Calculated properties

InGa2As2Sb (I-4m2), +3.6% shear strain between [110] and [001] by DFT (PBEsol) -> lowest optical phonon at the zone centre (negative if imaginary) 52.39 cm⁻¹
Ta3SbO10 (Pmm2, No. 25) by PET-OMat-S (machine-learned potential) -> lowest optical phonon at the zone centre (negative if imaginary) 45.99 cm⁻¹